* Li4BaP2 (Cmmm): rev-vdW-DF2 theoretical band gap 0.00 eV
* ordered Mg0.25Zn0.75Se (P-43m): DD-r²SCANH theoretical smallest direct gap 3.060 eV
* Ni8AuCoV2 (P-4m2): r2SCAN meta-GGA (remark: doubtful: it includes the strain energy of another functional's geometry) energy of formation -0.02 eV per atom
* Bi4LiPt3Sr2 (P-4m2): r2SCAN meta-GGA density 10.32 g/cm³, mean distance to the nearest neighbour 2.927 Å, lattice constant a 4.784 Å, lattice constant c 11.27 Å, mean distance from the Bi site to its first shell of neighbours 2.793 Å